First-principles data

compound	system	functional	remark	result
elementary step BH2OC(CH3)(CHC(CH3)(O))* → BHOC(CH3)(CHC(CH3)(O))* + H* over the Ru(10-11) slab	-	rev-vdW-DF2	this method missed its lab check; further bonds break past the saddle; the top lies below the separated reactants or products	activation barrier from the adsorbed reactant -0.04 eV; energy of the transition state relative to the gas-phase reactant -2.95 eV
surface dissociation step BBB* + * → B2* + B* on Al/Ni-terminated NiAl(110)	-	r²SCAN+rVV10//rev-vdW-DF2	the same calculation in rev-vdW-DF2 missed its lab check; the saddle has no imaginary mode on a rigid slab; the surface itself rearranges	activation barrier from the adsorbed reactant 1.14 eV
reaction Co(tmeda)Cl2* → Co(CH3N(CH2)CH2CH2N(CH3)CH3)Cl2* + H* on Si-terminated CoSi2(111)	tmeda: tetramethylethylenediamine	rev-vdW-DF2	this method missed its lab check	activation barrier from the adsorbed reactant 0.96 eV; energy of the transition state relative to the gas-phase reactant -1.01 eV
reaction C6H6* → cyclo[CCHCHCHCHCH]* + H* on Si-terminated TiSi(210) (axes b < c < a)	-	r²SCAN+rVV10//rev-vdW-DF2	the same calculation in rev-vdW-DF2 missed its lab check	activation barrier from the adsorbed reactant 1.24 eV; energy of the transition state relative to the gas-phase reactant 0.56 eV
reaction MoH2(cyclo[C(CHCH3)CHCHCHCH])(EtCp)* → MoH2(EtCp)* + cyclo[C(CHCH3)CHCHCHCH]* on Mo(110)	-	r²SCAN+rVV10//rev-vdW-DF2	the same calculation in rev-vdW-DF2 missed its lab check	activation barrier from the adsorbed reactant 0.25 eV
dissociation of adsorbed SiH2 into SiH* and H* on Si-terminated Mo5Si3(110)	-	RPBE//rev-vdW-DF2	-	activation barrier from the adsorbed reactant 0.24 eV
the reaction Si(CH3)2(N(C(CH3)(NCH3))(CH3))* → Si(CH3)(N(C(CH3)(NCH3))(CH3))* + CH3* on Cu(111)	-	r²SCAN+rVV10//rev-vdW-DF2	the same calculation in rev-vdW-DF2 missed its lab check	activation barrier from the adsorbed reactant 1.36 eV
the reaction Ru(cyclo[C(CHCH3)CHCHCHCH])* → Ru* + cyclo[C(CHCH3)CHCHCHCH]* on Al-terminated RuAl(100) precovered with 7.4 Al per nm²	1.07 nm² cell	RPBE//rev-vdW-DF2	a lower path, on which other bonds change too, may exist; only an estimate, as no saddle converged	activation barrier from the adsorbed reactant 1.94 eV
dissociation of adsorbed CH3NH into adsorbed CH3N and H on Si/Ti-terminated C54 TiSi2(131) (a < b < c setting)	-	r²SCAN+rVV10//rev-vdW-DF2	the same calculation in rev-vdW-DF2 missed its lab check	activation barrier from the adsorbed reactant 1.07 eV
splitting of surface-bound Mo(NH)(PF3)3 into surface-bound MoN(PF3)3 and one hydrogen adatom on the (001) face of beta-Mo2N terminated by molybdenum and nitrogen	-	r²SCAN+rVV10//rev-vdW-DF2	the same calculation in rev-vdW-DF2 missed its lab check	activation barrier from the adsorbed reactant 1.30 eV
surface reaction BHN(C(CH3)(NCH3))(CH3)(ads) → Me-amd(ads) + BH(ads) on Ni(111)	Me-amd: N,N'-dimethylacetamidinate	r²SCAN+rVV10//rev-vdW-DF2	the same calculation in rev-vdW-DF2 missed its lab check	activation barrier from the adsorbed reactant 0.83 eV
elementary step CCH2CH2CCCHCHC* + * → CCH2CH2C* + CCHCHC* on Ir(111)	-	optB88-vdW//rev-vdW-DF2	the same calculation in rev-vdW-DF2 missed its lab check	activation barrier from the adsorbed reactant 1.60 eV
decomposition of chemisorbed OH into hydrogen and oxygen adatoms on Rh(211) pre-covered with 7.5 oxygen atoms per nm²	1.07 nm² cell	r²SCAN+rVV10//rev-vdW-DF2	the same calculation in rev-vdW-DF2 missed its lab check on clean surfaces' barriers; the slab's lower magnetic state isn't used	activation barrier from the adsorbed reactant 1.36 eV; reverse activation barrier from the separately adsorbed products 0.47 eV; energy of the transition state less that on the clean surface, both relative to the gas 0.86 eV
the reaction WOCl* → WO* + Cl* on Si-terminated tetragonal WSi2(112)	-	optB88-vdW//rev-vdW-DF2	the same calculation in rev-vdW-DF2 missed its lab check	activation barrier from the adsorbed reactant 0.56 eV
surface reaction cyclo[CH(SiH)CHCHCHCH](ads) → Cp(ads) + SiH(ads) on Si-terminated IrSi(011) in the b < a < c setting	-	optB88-vdW//rev-vdW-DF2	the same calculation in rev-vdW-DF2 missed its lab check; the saddle has no imaginary mode on a rigid slab	activation barrier from the adsorbed reactant 0.57 eV
dissociation of adsorbed Ta(CH3)2Cl into Ta(CH3)2* and Cl* on Si-terminated TaSi2(10-12)	-	rev-vdW-DF2	this method missed its lab check; the surface itself rearranges	activation barrier from the adsorbed reactant 0.62 eV
surface dissociation step SiCl2I2* + * → SiCl2I* + I* on Co/Si-terminated CoSi(100)	-	r²SCAN+rVV10//rev-vdW-DF2	the same calculation in rev-vdW-DF2 missed its lab check; an adsorbed state has a lower form, perhaps behind a barrier; the slab's lower magnetic state isn't used	activation barrier from the adsorbed reactant 0.21 eV
AlHI2* -> AlI2* + H* on γ-TiAl(110) with Al termination	-	r²SCAN+rVV10//rev-vdW-DF2	the same calculation in rev-vdW-DF2 missed its lab check; the slab's lower magnetic state isn't used	activation barrier from the adsorbed reactant 0.18 eV; energy of the transition state relative to the gas-phase reactant -2.31 eV
surface dissociation step AlHI2* + * → AlI2* + H* on Al/Ir-terminated IrAl(110)	-	RPBE//rev-vdW-DF2	a bond is so stretched that an adsorbate may be little more than its pieces	activation barrier from the adsorbed reactant 0.18 eV
dissociation of adsorbed Al(CH3)Cl into adsorbed AlCl and CH3 on the Al-terminated Al3Ta(110) surface	-	RPBE//rev-vdW-DF2	the saddle has no imaginary mode on a rigid slab	activation barrier from the adsorbed reactant 0.64 eV
the reaction C2H5* → CH3* + CH2* on Pt(111)	-	rev-vdW-DF2	this method missed its lab check	activation barrier from the adsorbed reactant 1.62 eV
dissociation of SiH2I2* into SiHI2* and H* on the Si-terminated HfSi(210) surface (lattice parameters b < c < a)	-	rev-vdW-DF2	this method missed its lab check; it probably has a faster way to split	activation barrier from the adsorbed reactant 0.19 eV; energy of the transition state relative to the gas-phase reactant -1.89 eV
carbon-depositing step CH3C(C)CH* → CH3CCH* + C* on mixed aluminum/cobalt-terminated CoAl(110)	-	RPBE//rev-vdW-DF2	-	activation barrier from the adsorbed reactant 0.80 eV
dissociation of adsorbed Al(CH3)3Br into Al(CH3)3* and Br* on Al-terminated Al3Ti(110)	-	rev-vdW-DF2	this method missed its lab check; only an estimate, as no saddle converged	activation barrier from the adsorbed reactant 0.22 eV
surface dissociation step Ti(NH3)I3* + * → Ti(NH3)I2* + I* on N/Ti-terminated TiN(100)	-	optB88-vdW//rev-vdW-DF2	the same calculation in rev-vdW-DF2 missed its lab check; the top lies below the separated reactants or products	activation barrier from the adsorbed reactant 0.55 eV
cyclo[CH(SiCl)CHCHCHCH]* ⟶ cyclo[CH(Si)CHCHCHCH]* + Cl* on NiSi2(111) with Si termination	-	rev-vdW-DF2	this method missed its lab check	activation barrier from the adsorbed reactant 0.53 eV
surface step SiHF2(ads) → SiHF(ads) + F(ads) on CsCl-structured RuSi(110) with mixed Ru/Si termination	-	rev-vdW-DF2	this method missed its lab check	activation barrier from the adsorbed reactant 1.28 eV
reaction Pt(CH3)(Cp)* → Pt(Cp)* + CH3* on Si-terminated PtSi(011) (axes b < a < c)	-	optB88-vdW//rev-vdW-DF2	the same calculation in rev-vdW-DF2 missed its lab check; the surface itself rearranges; the saddle is mainly another motion than the bond's breaking	activation barrier from the adsorbed reactant 0.39 eV